Crystal	Symmetry	System	Method	Remark	Result
4H-carborundum	No. 186	P interstitial, 4H polytype, charge state +1	HSE06 hybrid DFT	from a small supercell, whose images affect the defect strongly	distance from P to Si (the 2nd nearest Si) 2.37 Å; stretching force constant between P and Si (the 2nd nearest Si) 6.3 eV/Å²; distance from P to Si (the 3rd nearest Si) 2.40 Å; stretching force constant between P and Si (the 3rd nearest Si) 5.6 eV/Å²
Hf-O bond breaking by OH⁻(aq) in HfO$_{2}$ modeled as a Hf(OH)$_{3}$-OHf(OH)$_{3}$ cluster	-	hydrolysis reaction, 3 additional explicit waters, etchant concentration 1 mol/L	ωB97M-V/C-PCM//B3LYP-D4	this method missed its lab check; the change with temperature is unreliable; the metal has fewer neighbors than in many solids, so may react far more easily than its film; the metal may hold too few waters; ωB97M-V's barriers on metals are below measured ones; forms with a further bridge, which can be much lower, were left out	log10 of the Eyring rate per bond in s⁻¹ (80 °C, 1 mol/L of etchant) 3.8
ferroelectric LiNbO3	R3c	Na on Nb's site	r2SCAN with HSE06 band edges	the host's gap is unsure; the carriers probably lie mostly on the host's atoms	transition level above valence band (+1/0) 1.71 eV; transition level below conduction band (+1/0) 3.32 eV; transition level above valence band (0/-4) 1.88 eV; transition level below conduction band (0/-4) 3.15 eV
amorphous In-Ga-Zn oxide (In:Ga:Zn = 2:1:1)	-	Ga atom (bonded to 5 O; to 6 O without the defect; 2.80 Å from the defect) at interstitial H (charge -1; as a hydroxyl; nearest metals Ga at 2.4 Å, Ga at 2.7 Å, In at 2.7 Å, Ga at 2.8 Å and Ga at 3.1 Å)	HSE06 on r2SCAN geometries	such values missed their lab check; a learned potential made the glass; the structure isn't a minimum in HSE06; it may ionize in a larger cell; metals trap two of the electrons, and in HSE06 such forms are almost never as stable as charge +1	quadrupole coupling C_Q of ⁷¹Ga -17.4 MHz